Computed values

amorphous oxide of In and Ga in the atomic ratio 2:1, O atom (bonded to 3 In and 1 Ga; 3.99 Å from the defect) (the higher in coupling of 2 such) at interstitial H (charge -1; as H on metal; nearest metals Ga at 1.6 Å, In at 2.5 Å, In at 2.8 Å, In at 3.0 Å and Ga at 3.2 Å) | r2SCAN (remark: such values missed their lab check; a learned potential made the glass; usually not the lowest form at this charge) | ¹⁷O QCC (C_Q) 3.34 MHz | electric-field-gradient (EFG) asymmetry η 0.48
amorphous oxide of Ga and Zn in the atomic ratio 2:1, O atom (bonded to 1 Ga and 2 Zn at 1.80 to 2.02 Å), melt-quench model no. 4, without defects | r2SCAN (remark: such values missed their lab check; a learned potential made the glass; the sign means little, as η is near 1) | ¹⁷O QCC (C_Q) -3.17 MHz | electric-field-gradient (EFG) asymmetry η 0.92
amorphous Ga-Zn oxide (Ga:Zn = 5:1), O atom (bonded to 3 Ga; 3.77 Å from the defect) at interstitial H (charge -1; as a hydroxyl; nearest metals Ga at 2.4 Å, Ga at 2.6 Å, Zn at 2.6 Å, Ga at 2.7 Å and Zn at 2.9 Å) | LAK on r²SCAN geometries (remark: such values missed their lab check; a learned potential made the glass; metals trap two of the electrons; includes a lasting rearrangement of the glass) | ¹⁷O QCC (C_Q) 5.79 MHz
Ga₂O₃ (amorphous), O atom (bonded to 3 Ga; 3.53 Å from the defect) at interstitial H (charge -1; as H on metal; nearest metals Ga at 1.6 Å, Ga at 2.8 Å, Ga at 2.9 Å, Ga at 3.0 Å and Ga at 3.2 Å) | HSE06 on r²SCAN geometries (remark: such values missed their lab check; a learned potential made the glass; usually not the lowest form at this charge) | ¹⁷O QCC (C_Q) 6.59 MHz